When trigonal barium nickel bismuth oxide (BaNiBiO6) (P312) (same cell size and shape as BaPtBiO6) is calculated with r²SCAN, the calculated VBM–CBM gap is 0.00 eV.

When monoclinic C2CuN2Se2 (C2/m) (external pressure of 2 GPa) is calculated with HSE03 (remark: doubtful), the maximum local spin moment is 0.364 μ_B.